Calculated properties

(101) Al2 Hf1 Ta2 surface (space group P4/mbm), 10.8 Å thick film / r2SCAN meta-GGA / electronic density of states near the Fermi level (within about 0.2 eV): 0.638 states/eV per atom
Pt2GaSi (space group P21/m), (001) surface, 6.2 Å film / DFT-LDA / electronic density of states near the Fermi level (within about 0.2 eV): 0.402 states/eV per atom
TiNb2Mo (space group Fm-3m), (110) surface, 6.8 Å film / r2SCAN meta-GGA / electronic density of states near the Fermi level (within about 0.2 eV): 1.368 states/eV per atom
(10-10) Au4 Cu1 Mg2 Sn1 surface (space group R-3m), 5.3 Å thick film / vdW-DF2 (remark: doubtful) / electronic density of states near the Fermi level (within about 0.2 eV): 0.350 states/eV per atom
C1 In1 Zr6 (space group R-3) / r2SCAN meta-GGA / electronic density of states near the Fermi level (within about 0.2 eV): 0.904 states/eV per atom
Nb1 Ni1 Sn1 (space group F-43m) / optB86b-vdW / electronic density of states near the Fermi level (within about 0.2 eV): 1.302 states/eV per atom / mean Fermi speed: 2.190 10⁵ m/s
(11-20) δ-Al₃Ni₂ surface, 8.0 Å thick film / DFT (PBEsol) (remark: doubtful) / electronic density of states near the Fermi level (within about 0.2 eV): 0.475 states/eV per atom
(110) Co1 Cu1 Ni1 Ti1 surface (space group P4mm), 8.4 Å thick film / DFT (PBEsol) / electronic density of states near the Fermi level (within about 0.2 eV): 0.819 states/eV per atom / near-EF spin polarization: -25.05 % / maximum atom-resolved spin moment: 0.510 μB
(11-20) C2 Cu1 Ga1 Nb4 surface (space group P-6m2), 7.8 Å thick film / HSE06 hybrid DFT / electronic density of states near the Fermi level (within about 0.2 eV): 0.388 states/eV per atom
(110) tetragonal germanium monophosphide surface, 7.5 Å thick film / r2SCAN+D3(BJ) / electronic density of states near the Fermi level (within about 0.2 eV): 0.367 states/eV per atom
(001) Au1 Ga5 Ti6 surface (space group Immm), 17.7 Å thick film / DFT (PBEsol) / electronic density of states near the Fermi level (within about 0.2 eV): 0.941 states/eV per atom
(100) ordered Ta₀.₇₅Nb₀.₂₅P surface (space group Imm2), 8.2 Å thick film / HSEsol / electronic density of states near the Fermi level (within about 0.2 eV): 0.206 states/eV per atom